Ta2Co3Si in R-3m by r2SCAN meta-GGA (remark: the magnetic order is undecided) -> net magnetization 0.19 μB per atom